compound & symmetry & case & theory & remark & result \\
\hline
dissociation of aqueous [Sr(C$_6$H$_6$O$_7$)(H$_2$O)$_6$] into [Sr(C$_6$H$_5$O$_7$)(H$_2$O)$_5$]⁻, H⁺ and H$_2$O & - & ligand, in any protonation state: citrate & r2SCAN-D4/SMD//B3LYP-D4 with no outer waters and a literature proton hydration energy & the same calculation in ωB97M-V/SMD missed its lab check; the method's mean absolute error on like measurements is 4.0 log units & acid ionization constant (pK_a) at 25 °C 6.5 \\
the gas-phase dissociative electron attachment e⁻ + LaCl3(PMe3) → LaCl2(PMe3) + Cl⁻ & - & - & PBE0-D3(BJ)//ωB97X-D3(BJ) & not checked against measurements & thermochemical onset at 0 K 2.03 eV \\
isolated slab of 6 cation layers cleaved from bulk rutile TiO$_2$ (P42/mnm) along the (110) plane & - & 2x1 cell, bare film, Zr-doped at 1 Ti sites, cell area 38 Å², dopants in the 2nd cation layer & PBEsol on r2SCAN+rVV10 geometries & not checked against measurements & solution energy (taking up monoclinic ZrO2 and giving off rutile TiO2) 0.596 eV per Zr; dopant-induced shift in the vacuum-level step ΔE$_{vac}$ (dopant side minus far side) 0.22 eV \\
gaseous Se(SiMe3)F & - & name: fluoro(trimethylsilyl)selenium & binary-encounter-Bethe (BEB) theory on G0W0 levels//ωB97X-D3(BJ) & this method missed its lab check & peak electron-impact TICS 17.9 Å² \\
OH⁻-induced rupture of the Si–Si bond in the model silicon cluster SiH$_3$-SiH$_3$ in water & - & no added explicit water, 1 mol L⁻¹ etchant, associative reaction path & ωB97M-V/SMD//B3LYP-D4 & this method missed its lab check; with so few waters the separated reactants lie too high, so the etchant seems too reactive & electronic energy of the pre-reaction complex with respect to the separated reactants -7.0 kJ mol⁻¹; first-intermediate (adduct) electronic energy relative to the free reactants -50.7 kJ mol⁻¹; ΔE$_{elec}$ of INT2 (bond broken, new group on the center) vs. separated reactants -60.7 kJ mol⁻¹; electronic energy change from the separated reactants to transition state 3 (hydrogen transfer) -42.0 kJ mol⁻¹; electronic energy of the post-reaction complex with respect to the separated reactants -127.7 kJ mol⁻¹ \\
HfC & Fm-3m, No. 225 & Nb diffusion via vacancies, occupying the Hf lattice site, associated with a missing Hf atom & RPBE on r2SCAN geometries & not checked against measurements & binding energy of the solute–vacancy pair (positive values mean binding) 0.26 eV \\
a-In–Ga–Zn–O with cation ratio In:Ga:Zn = 4:1:1 & - & O atom (bonded to 4 In at 2.13 to 2.32 Å), melt-quench model no. 7, without defects & r2SCAN & such values missed their lab check; a learned potential made the glass & ¹⁷O quadrupolar coupling constant C_Q 2.28 MHz; asymmetry η$_Q$ of the quadrupole coupling tensor 0.70 \\
antipolar orthorhombic (Pbca) Hf$_{0.25}$Zr$_{0.75}$O$_2$ doped with 3.12 cat.% Mg, charge-compensated by oxygen vacancies on 1.56% of the O sites & - & zero stress, one Zr$_{24}$Hf$_7$MgO$_{63}$ special quasirandom structure (SQS) & r2SCAN & not checked against measurements & shortest edge length of the pseudo-cubic unit cell 5.035 Å; intermediate pseudocubic lattice constant 5.101 Å; longest edge of the pseudocubic cell 5.252 Å \\
rock-salt GaN co-doped with 25 at.% Zn and 25 at.% Sn (cation basis) & - & zero stress, one Ga$_{24}$Zn$_{12}$Sn$_{12}$N$_{48}$ special quasirandom structure (SQS) & r2SCAN+rVV10 & - & cell volume normalised by the number of cation sites 20.67 Å³ \\
clean Ag(111) & - & ordered monolayer of the thiol C11H25NS (R-SH → RS* + ½ H2, R = 11-aminoundecyl), 5.56 molecules per square nanometre, with 2 in the computational cell & rev-vdW-DF2 & this kind of calculation missed its lab check; without the metal adatoms that real thiolates bind; such tilts were far too large & average tilt of the tails away from the perpendicular to the surface 15.5 degrees \\
aqueous cleavage of the Ge-Si bond of Ge(OH)2-Si on an edge of a ten-atom cage cut from silicon and capped with H, as on a (100) face, with Si elsewhere (a cluster model of SiGe) by water & - & direct pathway with no adduct intermediate, in pure water, 3 extra water molecules treated explicitly & PBE0-D3(BJ)/SMD//B3LYP-D4 & this method missed its lab check; the change with temperature is unreliable; rough, as its top isn't a saddle; ωB97M-V's barriers for Ge and SiGe are far above those from measured etch rates & per-bond log10 TST rate (rate in s⁻¹) in water alone at T = 80 °C -7.6; per-bond log10 TST rate (rate in s⁻¹) in water alone at T = 160 °C -5.7 \\
reaction IrCp(CO)2* → Ir(CO)2* + (Cp)* on Ir(211) precovered with 7.7 CO per nm² & - & surface cell area 1.82 nm² & RPBE//rev-vdW-DF2 & an adsorbate's ring lies on the surface, and has nearly left its metal; an adsorbed state may be short-lived; the saddle has no imaginary mode on a rigid slab; the reactant is unbound in this method, so this means little & activation energy (E$_a$) relative to the adsorbed reactant state 0.09 eV \\
the aqueous cleavage of the Zn-O bond of Zn(OH)(H2O)2-OGa(OH)2(H2O) (a cluster model of an oxide of In, Ga, Zn or Sn, such as IGZO or ITO) by oxalic acid & - & 3 further explicit waters, etchant at 1 mol/L, a path on which the metal first binds the new group & ωB97M-V/C-PCM//B3LYP-D4 & this method missed its lab check; the metal has fewer neighbors than in many solids, so may react far more easily than its film; the metal may hold too few waters; ωB97M-V's barriers on metals are below measured ones; forms with a further bridge, which can be much lower, were left out & Gibbs free energy barrier at 25 °C (largest rise from the reactants or any preceding minimum) 42.3 kJ mol⁻¹; log10 k (Eyring, per bond, k in s⁻¹, 25 °C, 1 M etchant) 5.4 \\
the aqueous equilibrium [WOF(OH)2(H2O)2] ⇌ [WOF(OH)3]⁻ + H2O + H⁺ & - & - & r2SCAN-D4/SMD//B3LYP-D4 with 12 explicit outer waters & the same calculation in ωB97M-V/SMD missed its lab check; the method's mean absolute error on like measurements is 2.6 log units & acid ionization constant (pK_a) at 25 °C 4.5 \\
undercoordinated Ge site (one dangling bond, three bonds to Ge) occupied by Sb instead of Ge near the interface between a film of GeO$_2$ and its Ge(001) substrate & - & distance from interface 2 into the Ge: 1.4 Å & HISS & one site in one model; shallow levels aren't counted & stable charge state throughout the Ge band gap 0.00 e \\
m-HfO$_2$ & - & Sc–F complex (Sc$_{\mathrm{Hf}}$–F$_{\mathrm{O}}$), global-minimum configuration found for each charge state & HSEsol & the supercell may bias an open shell's anisotropy; not checked against measurements & ∂E^f/∂ε$_{biax}$, (001) plane, tensile ε > 0, q = +1, E$_F$ = VBM -6 meV/%; strain derivative of the defect formation energy under uniaxial tension along [100], charge state +1, Fermi level at the VBM 12 meV/% \\
amorphous In-Ga-Zn oxide (In:Ga:Zn = 10:1:1) & - & In atom (bonded to 6 O; 3.64 Å from the defect) at interstitial H (charge +1; as a hydroxyl; nearest metals Zn at 2.5 Å, In at 2.8 Å, In at 2.9 Å, In at 2.9 Å and In at 3.0 Å) & HSE06 on r2SCAN geometries & such values missed their lab check, which had only other elements; a learned potential made the glass & C_Q(¹¹⁵In) -119 MHz \\
SiC & P6$_3$mc, No. 186 & Sc dopant on the Si sublattice at the C core of the 90° Shockley partial on the basal plane, 4H polytype, Burgers vector 1/3⟨1-100⟩, line along ⟨11-20⟩, glide plane (0001), core structure: glide set, with the double-period reconstruction, one defect per 12.3 Å of line & r2SCAN & this method missed its lab check in Si & binding energy to the dislocation (positive = attractive) at a Fermi level 0.48 eV above the VBM 1.57 eV; binding energy to the dislocation (positive = attractive) at a Fermi level 2.4 eV above the VBM 1.21 eV \\
clean Al(111) & - & ordered monolayer of the phosphonic acid C11H25O4P (R-PO(OH)2 → RPO3H* + ½ H2, R = 11-hydroxyundecyl) & rev-vdW-DF2 & this kind of calculation missed its lab check & surface coverage that minimizes the energy per molecule (out of 3.63, 4.15 and 4.84) 4.15 molecules/nm² \\
TiB$_2$ & P6/mmm, No. 191 & F diffusing interstitially, highest saddle point for diffusion in the (001) plane, F coordinated by 2 B and 2 Ti & r2SCAN & - & F Bader charge -0.91 e; fluorine atomic volume V from Bader partitioning 7.1 Å³ \\
gaseous V(NtBu)Br3 & - & name: tribromo(tert-butylimido)vanadium & binary-encounter-Bethe (BEB) theory on Hartree-Fock orbitals with an ωB97M-V threshold & not checked against measurements; its ionization threshold is unsure & electron-impact TICS at 70 eV 25.9 Å²; electron-impact TICS at 100 eV 25.0 Å²; electron-impact TICS at 200 eV 19.6 Å²; electron-impact TICS at 500 eV 11.4 Å²; electron-impact TICS at 1000 eV 6.92 Å² \\
CoSi$_2$ & Fm-3m, No. 225 & CaF2-type, under pure shear stress on (110) along [001] & r2SCAN & the structure may change to another form before the highest stress; past the first instability in r2SCAN & τ$_{true}$(γ = 28%) 20.1 GPa; τ$_{true}$(γ = 31.5%) 22.8 GPa; τ$_{true}$(γ = 35%) 24.4 GPa; τ$_{true}$(γ = 38.5%) 23.9 GPa; τ$_{true}$(γ = 42%) -3.85 GPa \\
amorphous indium-zinc oxide (1:2 In:Zn) & - & O atom (bonded to 2 In and 2 Zn; 3.86 Å from the defect) at interstitial H (charge -1; as a hydroxyl; nearest metals Zn at 2.2 Å, Zn at 2.4 Å, Zn at 2.5 Å, In at 2.7 Å and In at 2.7 Å) & r2SCAN & such values missed their lab check; a learned potential made the glass; metals trap two of the electrons, and in HSE06 such forms are almost never as stable as charge +1; includes a lasting rearrangement of the glass & ¹⁷O quadrupolar coupling constant C_Q 1.92 MHz; asymmetry η$_Q$ of the quadrupole coupling tensor 0.74 \\
interfacial Zn in the Mo(110)/Ta-TaN(0001) coincidence interface (Ta-terminated TaN, WC structure type) & - & substituting at the Mo site of greatest compression, areal density one solute per 1.05 nm², 15:14 cell matching, rotation angle 0.4°, TaN in-plane strains of 1.4% and -0.7% & r2SCAN & not checked against measurements; an idealized interface, with no sites tried inside the TaN & energy of the segregated solute minus that of the solute on a substitutional site in bulk Mo 0.23 eV \\